Task: estimate the DFT (r2SCAN) result for a (010) slab of orthorhombic Cd3Ti2O7 (Cmc21).
Answer: valence band maximum below the vacuum level 6.5 eV

Task: estimate the hybrid DFT (HSE06) result for orthorhombic Pr3GaTe2 (Fddd) (remark: 4f levels left out).
Answer: calculated band gap E_g 0.0 eV

Task: estimate the r2SCAN+rVV10 result for tetragonal CuCd2GaTe4 (I-42m).
Answer: phonon thermal conductivity κ_ph in the direction where it is highest, from the Boltzmann equation with r2SCAN at 300 K 4.53 W/(m·K) and relative increase in κ_ph at T = 300 K with all elements monoisotopic (r²SCAN including dispersion forces) 1.3 %

Task: estimate the DFT (r2SCAN) result for orthorhombic MgCdZn2O4 (Pmn21) (temperature: 300).
Answer: phonon thermal conductivity κ_ph in the direction where it is highest, from the Boltzmann equation with r2SCAN at 300 K 13.01 W/(m·K), r2SCAN-BTE orientationally averaged lattice thermal conductivity at 300 K in the isotopically pure limit 11.79 W/(m·K), Γ_4ph/Γ_total of heat-carrying phonons at 300 K (r2SCAN, BTE) 8.0 %, cutoff MFP giving half of the total lattice thermal conductivity at 300 K by the BTE with the r2SCAN meta-GGA 108.4 nm, κ_L along a at 300 K (BTE, r2SCAN) 11.81 W/(m·K) and lattice contribution to the thermal conductivity along b at 300 K (Boltzmann transport, r2SCAN meta-GGA) 9.09 W/(m·K)

Task: estimate the DFT (r2SCAN) result for a (001) slab of tetragonal Ag2MnSiS4 (I-4) (remark: may be polar).
Answer: surface energy 0.5 J m⁻²

Q: What does Boltzmann equation in r2SCAN+rVV10 give for monoclinic Cu2HgSiTe2Se2 (C2)?
A: The wave-like tunneling fraction of the lattice thermal conductivity at 300 K from r2SCAN with van der Waals corrections is 5.56 %, the κ_ph anisotropy ratio (max/min, 300 K, r2SCAN-BTE) is 1.45, the smallest principal value of the lattice thermal conductivity tensor at 300 K from the Boltzmann transport equation with r²SCAN is 1.20 W/(m·K), the mean fractional phonon linewidth ⟨Γ/ω⟩ at T = 300 K from vdW-corrected r²SCAN is 3.2 % and the average lattice thermal conductivity at 300 K from the Boltzmann transport equation with r2SCAN is 1.55 W/(m·K).

Q: What does DFT (r2SCAN) give for tetragonal Ta6MoFe (I4/mmm)?
A: The maximum local magnetic moment is 1.64 Bohr magnetons, the magnetization is 0.00 T, the magnitude of the spin polarization at the Fermi level is 0.00 % and the energy of the lowest non-ferromagnetic order relative to the ferromagnetic state is -18 meV per magnetic atom.

Q: What does Boltzmann equation in r2SCAN, with Mg's mass set to 114.8 give for wolframite-type magnesium tungstate (P2/c) (temperature: 300, grain: 20, mass of: Mg, mass: 114.8)?
A: The share of κ_lat due to interband phonon tunnelling at 300 K (r2SCAN, Boltzmann equation, mass substitution on one element) is 4.00 %, the four-phonon contribution to the total scattering rate of heat-carrying phonons at 300 K with one element's mass modified (BTE, r2SCAN) is 5.0 %, the mean free path above which phonons carry half of the heat at 300 K (Boltzmann transport equation, r²SCAN, altered mass for one element) is 26.5 nm, the lattice thermal conductivity along the a axis at 300 K from the Boltzmann transport equation in r2SCAN with the atomic mass of one element changed is 6.72 W/(m·K), the r2SCAN lattice thermal conductivity κ_lat in the b direction at 300 K from the Boltzmann transport equation with one element's mass altered is 4.81 W/(m·K) and the lattice thermal conductivity along the c axis at 300 K (BTE, r2SCAN, one element's mass modified) is 10.17 W/(m·K).